DFT results

compound; symmetry; method; remark; energy of mixing from InAs and GaAs in the P42/mnm structure [meV/atom]
InGaAs2; Cmmm; mBEEF; doubtful: it includes the strain energy of another functional's geometry; 14.79